Calculated properties

ZrTi2VC4 (space group Pmmm), (001) plane strained biaxially by -1.2%
functional: PBE
calculated band gap: 0.0 eV